Calculated properties

Crystal & Symmetry & System & Method & Result \\
\hline
ordered In$_{0.8}$Ga$_{0.2}$As & I-4, No. 82 & - & PET-OMat-S (machine-learned potential) & Voigt–Reuss–Hill shear modulus 26.95 GPa; Hill-averaged Young's modulus 68.60 GPa; C11 80.27 GPa; C12 31.82 GPa; C13 38.54 GPa; C33 74.71 GPa \\
Sn$_{6}$Se$_{5}$ & C2/m, No. 12 & - & MACE-MPA-0 (machine-learned potential) & Voigt–Reuss–Hill shear modulus 12.49 GPa; Hill-averaged Young's modulus 32.69 GPa; Poisson's ratio (Hill) 0.309; polycrystalline longitudinal sound velocity 2.759 km s⁻¹; transverse wave speed c$_{T}$ in a polycrystalline solid 1.450 km s⁻¹; elastic Debye temperature θ$_{D}$ 158.7 K \\
ordered AlP$_{0.5}$As$_{0.5}$ & P4/mmm, No. 123 & - & PET-MAD-S 1.6 (machine-learned potential) & Voigt–Reuss–Hill shear modulus 59.36 GPa; Hill-averaged Young's modulus 147.4 GPa; C11 171.5 GPa; C12 63.25 GPa; C13 49.33 GPa; C33 189.0 GPa \\
MgRb$_{2}$H$_{4}$ & I4/mmm, No. 139 & using the Cs$_{2}$MgH$_{4}$ cell parameters & PBEsol & Voigt–Reuss–Hill shear modulus 11.48 GPa; Hill-averaged Young's modulus 24.89 GPa; C11 33.08 GPa; C12 7.09 GPa; C13 3.50 GPa \\
Ag$_{4}$Pd$_{7}$ & C2/m, No. 12 & - & EAM (force field) & Voigt–Reuss–Hill shear modulus 39.14 GPa; Hill-averaged Young's modulus 108.0 GPa; Poisson's ratio (Hill) 0.380; polycrystalline longitudinal sound velocity 4.199 km s⁻¹; transverse wave speed c$_{T}$ in a polycrystalline solid 1.847 km s⁻¹; elastic Debye temperature θ$_{D}$ 249.1 K \\
CuSiP$_{2}$ & Ima2, No. 46 & - & MACE-MPA-0 (machine-learned potential) & Voigt–Reuss–Hill shear modulus 24.39 GPa; Hill-averaged Young's modulus 67.12 GPa; Poisson's ratio (Hill) 0.376; polycrystalline longitudinal sound velocity 5.885 km s⁻¹; transverse wave speed c$_{T}$ in a polycrystalline solid 2.622 km s⁻¹; elastic Debye temperature θ$_{D}$ 336.3 K \\
MoVP$_{2}$ & P6$_{3}$/mmc, No. 194 & - & PET-OMat-S (machine-learned potential) & Voigt–Reuss–Hill shear modulus 135.0 GPa; Hill-averaged Young's modulus 325.5 GPa; C11 285.9 GPa; C12 85.53 GPa; C13 134.5 GPa; C33 430.3 GPa \\
RuRhMnHf & P-42m, No. 111 & - & PET-OMat-S (machine-learned potential) & Voigt–Reuss–Hill shear modulus 80.33 GPa; Hill-averaged Young's modulus 209.8 GPa; C11 267.6 GPa; C12 142.4 GPa; C13 133.4 GPa; C33 265.9 GPa \\
ordered Rb$_{0.5}$Li$_{1.5}$S & C2/m, No. 12 & - & SevenNet-0+D3(BJ) (machine-learned potential) & Voigt–Reuss–Hill shear modulus 15.27 GPa; Hill-averaged Young's modulus 38.79 GPa; Poisson's ratio (Hill) 0.270; polycrystalline longitudinal sound velocity 4.470 km s⁻¹; transverse wave speed c$_{T}$ in a polycrystalline solid 2.510 km s⁻¹; elastic Debye temperature θ$_{D}$ 309.2 K \\
Ni$_{9}$PtFe$_{2}$ & P4/mmm, No. 123 & - & MACE-MPA-0 (machine-learned potential) & Voigt–Reuss–Hill shear modulus 97.30 GPa; Hill-averaged Young's modulus 253.2 GPa; C11 293.1 GPa; C12 172.3 GPa; C13 168.7 GPa; C33 303.6 GPa \\
Zn$_{3}$HgS$_{2}$Te$_{2}$ & R3m, No. 160 & - & Stillinger-Weber (force field) & Voigt–Reuss–Hill shear modulus 27.17 GPa; Hill-averaged Young's modulus 73.84 GPa; C11 143.8 GPa; C12 76.82 GPa; C13 61.51 GPa; C33 109.6 GPa \\
Ni$_{4}$VZr$_{2}$Si$_{4}$ & Imm2, No. 44 & - & MACE-MPA-0 (machine-learned potential) & Voigt–Reuss–Hill shear modulus 99.22 GPa; Hill-averaged Young's modulus 247.3 GPa; Poisson's ratio (Hill) 0.246; polycrystalline longitudinal sound velocity 6.794 km s⁻¹; transverse wave speed c$_{T}$ in a polycrystalline solid 3.942 km s⁻¹; elastic Debye temperature θ$_{D}$ 544.0 K \\